DFT results

| Formula | System | Theory | Remark | Segregation energy from a substitutional site in bulk WSi2 (negative if bound) [eV] |
|---|---|---|---|---|
| Cu substituting for Si at the (211) twin boundary in C11b WSi2 | substituting for Si 2.0 Å from the boundary plane, one solute atom per 0.85 nm² | r²SCAN | not checked against measurements | -0.08 |